First-principles data

[r2SCAN] CsCu5Se3(001) surface (Pmma), Cs-terminated, with 2 Se beneath, from the bulk band edges (remark: The ionisation energy lies outside the usual range, so it may be wrong): ionization energy = 1.4 eV
[r2SCAN with HSE06 band edges] ScInS2 (R-3m): n-type pinning energy below the conduction band minimum = 0.75 eV